DFT results

PBE with spin-orbit coupling predicts that PaRh6As4 (P-6m2, no. 187) has a mean spin splitting at the Fermi level in PBE of 30 meV.
PBE with spin-orbit coupling gives PdSbPo (P213, no. 198) a mean spin splitting at the Fermi level in PBE of 94 meV.